First-principles data

C2 Cl2 O4 Pb2 (space group C2/m)
functional: r²SCAN, of the electrons alone, at long wavelengths
refractive index n: 2.056
birefringence: 0.158